* bare copper(111), octylphosphonic acid adsorbed, A = 1.48 nm² per cell: r2SCAN+rVV10 (remark: crowded by its periodic images) closest approach of the molecule's O to any surface Cu atom 2.02 angstrom, Bader charge of the adsorbate -0.09 e